{"formula": "reaction RhO(Cp)* → Rh(Cp)* + O* on Rh(111)", "xc": "harmonic transition-state theory on rev-vdW-DF2", "remark": "this method missed its lab check on barriers", "log₁₀ of the forward rate constant kf (s⁻¹) at 200 °C": 11.5, "log₁₀ of the forward rate constant kf (s⁻¹) at 300 °C": 11.8, "log₁₀ of the forward rate constant kf (s⁻¹) at 400 °C": 12.0, "log10 of the reverse rate constant in s⁻¹ at 300 °C, per site at unit coverages": 9.1}
{"formula": "hydroxylated m-HfO₂(-111) with terminal and bridging OH coverages of 2.3 and 2.3 nm⁻²", "case": "surface Hf atom (bonded to 6 O, and to N of the adsorbate; 1.7 Å below the adsorbate-free surface's top heavy atom) beside the adsorbed product of the step O-Hf(NEtMe)3* + H2O → O-Hf(NEtMe)2(OH)* + HNEtMe (earlier: Hf(NEtMe)4 binds at O-H and loses NEtMe as HNEtMe), coverage 0.76 per nm²", "xc": "r²SCAN ΔSCF on r²SCAN+rVV10 geometries", "remark": "its lab check passed, but had no case like this; the product may have lower forms; less sure for a transition metal in a compound", "Hf 4f7/2 relative binding energy (substrate line set to zero) [eV]": 0.07, "initial-state component of the Hf 4f7/2 binding energy shift with respect to the substrate line [eV]": 0.09, "screening component of the substrate-referenced hafnium 4f7/2 binding-energy shift [eV]": -0.02}
{"formula": "the fourth intermediate in the aqueous cleavage of the Si-N bond of Si(NH2)3-NHSiF3 (a cluster model of silicon nitride) by HF with H3O⁺", "case": "3 further explicit waters, etchant at 1 mol/L, its parts already together, associative path; at this point: adduct", "xc": "ωB97M-V/SMD//B3LYP-D4", "Wiberg bond index of the Si–N bond to the leaving group": 0.62, "IAO charge on the central Si atom [e]": 1.79, "IAO partial charge of the leaving nitrogen atom [e]": -1.22}
{"formula": "Nb4N5", "sg": "I4/m", "case": "r2SCAN structure", "xc": "r²SCAN + Boltzmann transport with a constant mean free path", "remark": "this method missed its lab check; so anisotropic that a polycrystal's value can lie far from the mean", "Hall carrier density at 295 K from the absolute value of the average Hall coefficient [×10²² cm⁻³]": 1.15}
{"formula": "substrate-free Hf₀.₅Zr₀.₅O₂ film with a thickness of 8 cation layers, cut parallel to the (110) plane of the polar Pca21 crystal", "case": "polar axis c, Hf and Zr in alternate planes, with 1 H2O taken up on each face per 37 Å² cell", "xc": "r²SCAN+rVV10", "remark": "not checked against measurements; sensitive to the arrangement of H", "absolute electrostatic potential energy difference between the vacuum regions on either side of the slab [eV]": 0.01, "Δ(E_vac − E_VBM) relative to the bare film (bulk VBM, mean of the two faces) [eV]": 0.27}
{"formula": "homolytic cleavage of the Ir–O bond in gaseous IrO", "xc": "ωB97M-V//ωB97X-D3(BJ)", "remark": "not checked against measurements; includes a large, rough spin-orbit shift; a ground state's spin is unsure", "D_0 [eV]": 4.54}
{"formula": "Pca2₁ HfO₂ with 3.12% Sr on cation sites, compensated by vacancies on 1.56% of O sites", "case": "(111) film at 0% biaxial strain, one quasi-random Hf31SrO63 cell, lowest unconstrained path found for polarization reversal in 32 formula units", "xc": "r²SCAN+rVV10", "remark": "not checked against measurements", "polarization switching barrier [meV per formula unit]": 50.8}
{"formula": "Ru(0001) (clean surface)", "case": "tricarbonyl(trimethylenemethane)ruthenium adsorbed on a full inhibitor layer of (dimethylamino)trimethylsilane (bound by SiMe3(NMe2) → SiC5H14N* + ½ H2; 1.9 per nm²), less one molecule per cell,, 1.57 nm² cell, gas at 10 Pa", "xc": "transition-state theory on optB88-vdW//r²SCAN+rVV10", "remark": "not checked against measurements; with estimated vibrations", "log10 of the equilibrium fractional coverage by the intact molecule at 250 °C, ignoring reactions": 0.0}
{"formula": "aqueous equilibrium [Ce(H2O)8]³⁺ + C3H2O4²⁻ ⇌ [Ce(C3H2O4)(H2O)8]⁺", "case": "ligand, in any protonation state: malonate", "xc": "ωB97M-V/SMD//B3LYP-D4 with no outer waters", "remark": "this method missed its lab check; the method's mean absolute error on like measurements is 8.1 log units", "lg K for complex formation at 25 °C": 11.1, "standard molar Gibbs energy of reaction at 25 °C [kJ/mol]": -63.3}
{"formula": "cation-deficient wurtzite AlN with 6.25% of cation sites vacant to compensate Zr on 18.8% of cation sites", "case": "stress-free, one quasi-random Al36Zr9N48 cell, uniform polarization reversal through the layered hexagonal structure", "xc": "r²SCAN+rVV10", "remark": "this method missed its lab check; real films switch at far lower fields", "ideal coercive field from the steepest point of the switching energy profile, forward [MV/cm]": 17.4, "backward intrinsic coercive field (maximum-slope estimate from the switching path) [MV/cm]": 16.5}
{"formula": "complexation of aqueous [TaO(OH)₃(H₂O)₂] by HF to form [TaF(OH)₄(H₂O)] with loss of H₂O", "xc": "DLPNO-CCSD(T)/CBS//B3LYP-D4 plus ωB97M-V/SMD solvation with no outer waters", "remark": "not checked against measurements, and ωB97M-V/SMD's mean absolute error on binding constants is 8.1 log units", "base-10 logarithm of the equilibrium constant at 25 °C": 6.2}
{"formula": "Li₂PdGa", "sg": "F-43m, No. 216", "case": "r2SCAN structure", "xc": "LAK + Boltzmann transport with a constant mean free path", "remark": "the same calculation in r2SCAN missed its lab check; the mean Hall coefficient's sign depends on the scattering that is assumed", "ordinary low-field Hall coefficient RH at 295 K (negative for electrons) [×10⁻¹⁰ m³/C]": -0.045}
{"formula": "reaction [In(H₂O)₆]³⁺ + C₃H₆NO₂⁻ ⇌ [In(C₃H₆NO₂)(H₂O)₄]²⁺ + 2 H₂O in aqueous solution", "case": "ligand, in any protonation state: L-alaninate", "xc": "ωB97M-V/SMD//B3LYP-D4 with no outer waters", "remark": "this method missed its lab check; the method's mean absolute error on like measurements is 8.1 log units", "lg K for complex formation at 25 °C": 19.0, "standard molar Gibbs energy of reaction at 25 °C [kJ/mol]": -108.2}
{"formula": "addition MoOCl₃(g) + H₂O(g) → Mo(OH)₂Cl₃(g)", "xc": "ωB97X-D3(BJ)", "S(products) − S(reactants) at 298 K and 1 bar [J/(mol K)]": -158.3, "ΣZPE(products) − ΣZPE(reactants) [kJ/mol]": 7.5}
{"formula": "Si₀.₅Ge₀.₅(100) with all dimers as OH–Si–Ge–H, alternating in orientation along the row", "case": "In atom (in C2H6In; bonded to 2 C, and to O and Ge of the surface) of reacted InMe3 (split into C2H6In (on Ge and O) and CH3 (on Si)), coverage 0.82 per nm²", "xc": "r²SCAN ΔSCF on r²SCAN+rVV10 geometries", "remark": "its lab check passed, but had no case like this; one random arrangement of the alloy; its calibration, in a metal, may not carry over; other products may be lower", "In 3d5/2 core-level binding energy (CLBE, from the surface's pre-adsorption vacuum level, aligned to one measured peak) [eV]": 448.82}
{"formula": "Mo–CH₂CHCHCH bond cleavage in adsorbed Mo(CH₂CHCHCH), giving Mo* + CH₂CHCHCH*, on Mo(110)", "xc": "rev-vdW-DF2", "remark": "this method missed its lab check", "activation barrier relative to the adsorbed reactant [eV]": 0.63}